{"compound": "gas-phase ion-pair formation e⁻ + AlCl2(NEt2) → AlCl(NEt2)⁺ + Cl⁻ + e⁻", "method": "PBE0-D3(BJ)//ωB97X-D3(BJ)", "remark": "not checked against measurements", "0 K thermochemical limit for the reaction [eV]": 7.91}
{"compound": "LiF(100)", "system": "lateral cell area of 1.18 nm²", "method": "r²SCAN+rVV10", "valence band maximum of the slab relative to vacuum [eV]": -8.18, "conduction band minimum of the slab relative to vacuum [eV]": -0.41}
{"compound": "(101) twin grain boundary in MnP-type NiSi decorated with interstitial O atoms", "system": "number of solute atoms per unit GB area = 0.99 nm⁻²", "method": "PBEsol", "remark": "not checked against measurements; a lower structure may exist", "energy of segregation from the same kind of site in bulk NiSi to the most stable site (negative if bound) [eV]": -1.19}
{"compound": "Si–O bond-breaking step in the wet etching of SiO2 (modeled by the Si(OH)3-OSi(OH)3 cluster) by aqueous HF with acetic acid", "system": "3 more waters included explicitly, 1 mol dm⁻³ etchant with its components already associated, proceeds associatively", "method": "ωB97M-V/SMD//B3LYP-D4", "remark": "this method missed its lab check", "electronic energy ΔE of the prereaction complex referenced to the free reactants [kJ/mol]": -61.5, "electronic energy change from the separated reactants to the first transition state (forming the Si-F bond) [kJ/mol]": -33.3, "electronic energy change from the separated reactants to the first intermediate (adduct) [kJ/mol]": -58.7, "second-step (H transfer) transition-state electronic energy relative to the reactants at infinite separation [kJ/mol]": -47.1, "ΔE_el(separated reactants → adduct IM2) [kJ/mol]": -53.0, "electronic energy of the silicon–oxygen bond cleavage transition state (TS3) referenced to the infinitely separated reactants [kJ/mol]": -47.8}